formula, system, theory, nearest surface Ir distance from adsorbate C [Å], maximum C–C bond distance in the adsorbate [Å], maximum Ir-C bond length within the adsorbate [Å]
Ir(EtCp)(cod) adsorbed on Ir(211) precovered with 7.7 O per nm², "1.82 nm² cell, cod: 1,5-cyclooctadiene", rev-vdW-DF2, 2.25, 1.54, 2.40